| Compound | Symmetry | Functional | Result |
|---|---|---|---|
| orthorhombic Bi2Co2O5 | Pca2_1, no. 29 | r²SCAN+U+rVV10 | crystal density 7.65 g cm⁻³; decomposition energy ΔEd (compound minus competing phases) 28 meV/atom |
| hexagonal MnFeGa2Rh4O12 | P-6m2, no. 187 | HSE06 | volume 10 Å³ per atom |